DFT results

LDA gives a neutral vacant scandium site (site 2 of 2) in ordered Sc0.75In0.25N in Cmmm (32-atom cell) (remark: doubtful: the moment doesn't fit the electron count, so bands are partly filled on this k-mesh) a total magnetic moment per cell of 1.565 μ_B and a largest atomic spin magnetic moment of 0.196 μ_B.

SCAN predicts that a neutral Sn vacancy in SnSiO4 in P-421m (24-atom cell) has a total magnetic moment per cell of 4 μ_B and a largest atomic spin magnetic moment of 0.498 μ_B.

PBEsol gives a neutral vacant magnesium site (site 1 of 2) in MgZn2O3 in R3 (24-atom cell) (remark: doubtful: the moment doesn't fit the electron count, so bands are partly filled on this k-mesh) a total magnetic moment per cell of 1.79 μ_B and a largest atomic spin magnetic moment of 0.302 μ_B.

r2SCAN predicts that an arsenic dopant on an oxygen site (site 2 of 2) in Al2CO in Ima2 (1 in 8) (remark: doubtful) has a total magnetic moment per cell of 0.000 μ_B and a largest atomic spin magnetic moment of 0.000 μ_B.

r2SCAN gives a neutral N interstitial in alpha-Si3N4 in P31c (28-atom cell) a total magnetic moment per cell of 1 μ_B and a largest atomic spin magnetic moment of 0.393 μ_B.

PBE gives a neutral phosphorus interstitial in ordered GaAs0.25P0.25Sb0.5 in Pm (32-atom cell) a total magnetic moment per cell of 0.927 μ_B and a largest atomic spin magnetic moment of 0.161 μ_B.

PBE predicts that an aluminum dopant on a silicon site (site 2 of 3) in ordered Ge1.5Si1.5N4 in Pm (1 in 6) (remark: doubtful: the moment doesn't fit the electron count, so bands are partly filled on this k-mesh) has a total magnetic moment per cell of 0.506 μ_B and a largest atomic spin magnetic moment of 0.216 μ_B.

PBEsol predicts that a titanium dopant on a scandium site (site 3 of 3) in ordered Sc0.5Al0.5N in Cm (1 in 6) has a total magnetic moment per cell of 1 μ_B and a largest atomic spin magnetic moment of 0.409 μ_B.